Computed values

Task: estimate the Meep, on r²SCAN with the gap of VASP's r²SCAN result for Al₄Ti₃SnTa₂Nb₂O₂₄ (Pm, #6) (gap: own, wavelength: 193, period: 100, width: 30, height: 150).
Answer: extinction ratio of the wire-grid polariser at a wavelength of 193 nm 20.6 dB and 193 nm transmittance as a wire-grid polarizer 33 %

Q: What does Meep, on r²SCAN+D4 with the gap of HSE06 give for Cd₂Te₃I₄ (P3̄m1, #164)?
A: The extinction ratio of the wire-grid polariser at a wavelength of 193 nm is 27.3 dB and the 193 nm transmittance as a wire-grid polarizer is 28 %.

Task: estimate the Meep, on r²SCAN+U with the gap of HSE06 result for II-Ni₄Nb₂O₉ (gap: HSE06, wavelength: 193, period: 100, width: 30, height: 150).
Answer: extinction ratio of the wire-grid polariser at a wavelength of 193 nm 38.3 dB and 193 nm transmittance as a wire-grid polarizer 25 %

Q: What does Meep, on r²SCAN+rVV10 with the gap of HSE06 give for Li3PS4 (Pmn21)?
A: The extinction ratio of the wire-grid polariser at a wavelength of 193 nm is 37.3 dB and the 193 nm transmittance as a wire-grid polarizer is 24 %.

Task: estimate the Meep, on r²SCAN with the gap of HSE06 result for Ge₂As₂S₇ (Pna2₁, #33).
Answer: extinction ratio of the wire-grid polariser at a wavelength of 193 nm 39.4 dB and 193 nm transmittance as a wire-grid polarizer 26 %

Q: What does Meep, on r²SCAN+U with the gap of HSE06 give for quadruple perovskite CaCu₃Ti₄O₁₂?
A: The extinction ratio of the wire-grid polariser at a wavelength of 193 nm is 25.3 dB and the 193 nm transmittance as a wire-grid polarizer is 28 %.

Q: What does Meep, on r²SCAN with the gap of HSE06 give for K₁₄TlY₁₀Sc₅S₃₀ (C2/m, #12) (gap: HSE06, wavelength: 193, period: 100, width: 30, height: 150)?
A: The extinction ratio of the wire-grid polariser at a wavelength of 193 nm is 51.1 dB and the 193 nm transmittance as a wire-grid polarizer is 28 %.

Q: What does Meep, on r²SCAN with the gap of HSE06 give for ilmenite-type NiTiO₃?
A: The extinction ratio of the wire-grid polariser at a wavelength of 193 nm is 34.8 dB and the 193 nm transmittance as a wire-grid polarizer is 27 %.

Task: estimate the Meep, on r²SCAN with the gap of HSE06 result for LiAlSb4O8 (P-4b2) (gap: HSE06, wavelength: 193, period: 100, width: 30, height: 150).
Answer: extinction ratio of the wire-grid polariser at a wavelength of 193 nm 33.5 dB and 193 nm transmittance as a wire-grid polarizer 29 %

Q: What does Meep, on r²SCAN give for Pt₇Cu (Fm3̄m, #225)?
A: The extinction ratio of the wire-grid polariser at a wavelength of 193 nm is 14.2 dB and the 193 nm transmittance as a wire-grid polarizer is 26 %.

Task: estimate the Meep, on r²SCAN with the gap of HSE06 result for YBiCl₆ (R3, #146).
Answer: extinction ratio of the wire-grid polariser at a wavelength of 193 nm 39.2 dB and 193 nm transmittance as a wire-grid polarizer 28 %

Q: What does Meep, on r²SCAN with the gap of HSE06 give for GaTiTaO6 (P42nm) (gap: HSE06, wavelength: 193, period: 100, width: 30, height: 150)?
A: The extinction ratio of the wire-grid polariser at a wavelength of 193 nm is 31.7 dB and the 193 nm transmittance as a wire-grid polarizer is 28 %.

Q: What does Meep, on r²SCAN with the gap of G0W0 from r²SCAN give for MgPdF6 (R-3) (gap: G0W0, wavelength: 193, period: 100, width: 30, height: 150)?
A: The extinction ratio of the wire-grid polariser at a wavelength of 193 nm is 4.6 dB and the 193 nm transmittance as a wire-grid polarizer is 70 %.

Q: What does Meep, on r²SCAN with the gap of HSE06 give for Mg₂TeBr₂ (R3m, #160)?
A: The extinction ratio of the wire-grid polariser at a wavelength of 193 nm is 35.3 dB and the 193 nm transmittance as a wire-grid polarizer is 22 %.

Task: estimate the Meep, on r²SCAN with the gap of VASP's r²SCAN result for Li2Ba6AgRe3N12 (P21/m) (gap: own, wavelength: 193, period: 100, width: 30, height: 150).
Answer: extinction ratio of the wire-grid polariser at a wavelength of 193 nm 46.5 dB and 193 nm transmittance as a wire-grid polarizer 28 %

Task: estimate the Meep, on r²SCAN+rVV10 with the gap of HSE06 result for NaGe3N4 (Aea2).
Answer: extinction ratio of the wire-grid polariser at a wavelength of 193 nm 31.9 dB and 193 nm transmittance as a wire-grid polarizer 26 %

Q: What does Meep, on r²SCAN give for Nb₃CN (Fddd, #70)?
A: The extinction ratio of the wire-grid polariser at a wavelength of 193 nm is 24.6 dB and the 193 nm transmittance as a wire-grid polarizer is 29 %.

Q: What does Meep, on r²SCAN+U with the gap of HSE06 give for Cu₃Ta₇O₁₉ (P6₃/m, #176)?
A: The extinction ratio of the wire-grid polariser at a wavelength of 193 nm is 36.2 dB and the 193 nm transmittance as a wire-grid polarizer is 26 %.

Q: What does Meep, on r²SCAN with the gap of HSE06 give for AuCl (P4₂/ncm, #138)?
A: The extinction ratio of the wire-grid polariser at a wavelength of 193 nm is 26.8 dB and the 193 nm transmittance as a wire-grid polarizer is 28 %.

Task: estimate the Meep, on r²SCAN result for CaTi₂O₄ (Cmcm, #63).
Answer: extinction ratio of the wire-grid polariser at a wavelength of 193 nm 30.5 dB and 193 nm transmittance as a wire-grid polarizer 29 %

Task: estimate the Meep, on r²SCAN with the gap of HSE06 result for FeN (F4̄3m, #216).
Answer: extinction ratio of the wire-grid polariser at a wavelength of 193 nm 14.5 dB and 193 nm transmittance as a wire-grid polarizer 27 %

Q: What does Meep, on r²SCAN with the gap of HSE06 give for MoSi₂N₄ (P6₃/mmc, #194)?
A: The extinction ratio of the wire-grid polariser at a wavelength of 193 nm is 37.2 dB and the 193 nm transmittance as a wire-grid polarizer is 18 %.

Q: What does Meep, on r²SCAN+D4 give for Hf₄C₂NCl₂ (P3̄m1, #164)?
A: The extinction ratio of the wire-grid polariser at a wavelength of 193 nm is 37.5 dB and the 193 nm transmittance as a wire-grid polarizer is 24 %.

Q: What does Meep, on r²SCAN+U with the gap of HSE06 give for columbite-type MnV₂O₆?
A: The extinction ratio of the wire-grid polariser at a wavelength of 193 nm is 30.0 dB and the 193 nm transmittance as a wire-grid polarizer is 28 %.

Q: What does Meep, on r²SCAN with the gap of HSE06 give for NaNbSiO5 (Pnma)?
A: The extinction ratio of the wire-grid polariser at a wavelength of 193 nm is 40.5 dB and the 193 nm transmittance as a wire-grid polarizer is 27 %.

Q: What does Meep, on r²SCAN+U with the gap of HSE06 give for LuCu2O4 (I41/a)?
A: The extinction ratio of the wire-grid polariser at a wavelength of 193 nm is 9.7 dB and the 193 nm transmittance as a wire-grid polarizer is 41 %.

Q: What does Meep, on r²SCAN+rVV10 give for Ta₄C₃P (P6₃/mmc, #194)?
A: The extinction ratio of the wire-grid polariser at a wavelength of 193 nm is 26.4 dB and the 193 nm transmittance as a wire-grid polarizer is 29 %.

Q: What does Meep, on r²SCAN give for Ni₆Fe₃S₈ (R3m, #160) (gap: HSE06, wavelength: 193, period: 100, width: 30, height: 150)?
A: The extinction ratio of the wire-grid polariser at a wavelength of 193 nm is 29.5 dB and the 193 nm transmittance as a wire-grid polarizer is 28 %.

Task: estimate the Meep, on r²SCAN+rVV10 with the gap of HSE06 result for SrIn₂As₂ (P6₃/mmc, #194).
Answer: extinction ratio of the wire-grid polariser at a wavelength of 193 nm 13.4 dB and 193 nm transmittance as a wire-grid polarizer 30 %

Task: estimate the Meep, on r²SCAN with the gap of HSE06 result for KPt₂Se₃ (R3̄m, #166).
Answer: extinction ratio of the wire-grid polariser at a wavelength of 193 nm 31.0 dB and 193 nm transmittance as a wire-grid polarizer 27 %

Q: What does Meep, on r²SCAN+rVV10 give for Ru4GaGe3 (R3) (gap: HSE06, wavelength: 193, period: 100, width: 30, height: 150)?
A: The extinction ratio of the wire-grid polariser at a wavelength of 193 nm is 27.8 dB and the 193 nm transmittance as a wire-grid polarizer is 31 %.

Q: What does Meep, on r²SCAN with the gap of HSE06 give for Pt₂OS (P4̄m2, #115)?
A: The extinction ratio of the wire-grid polariser at a wavelength of 193 nm is 27.1 dB and the 193 nm transmittance as a wire-grid polarizer is 28 %.